{"formula": "Pb3GeSSe2Te", "case": "2D sheet", "xc": "SevenNet-l3i5 (machine-learned potential)", "energy of mixing from Pb4SSe2Te and Ge4SSe2Te as such sheets [meV/atom]": -9.967}